SrPdTl in P-62m, hexagonal was studied in DFT (PBEsol), where its mean atomic volume equals 24.6 Å³ per atom.